Calculated properties

[TASK on r²SCAN geometries] heavily doped InP (F-43m) with 1.56% substitution of In by Si ([Si] = 3.1×10²⁰ cm⁻³), neutral dopant repeated periodically, cell clamped at the dopant-free r2SCAN+rVV10 lattice, SO coupling ignored (remark: not checked against measurements): rigid-band EF − E_CBM of the pure host at equal electron concentration = 0.641 eV, Fermi-level density of states N(EF) for the same number of electrons in rigid host bands = 2.7e+21 per eV per cm³
[r2SCAN] ZnO:Mo (P63mc, [Mo] = 1.2×10²¹ cm⁻³, 2.78% of Zn sites), ordered neutral dopants, r2SCAN lattice parameters of the pristine host, site symmetry 3m, spin-orbit coupling neglected (remark: not checked against measurements): rigid-band EF − E_CBM of the pure host at equal electron concentration = 1.677 eV, Fermi-level density of states N(EF) for the same number of electrons in rigid host bands = 3.1e+21 per eV per cm³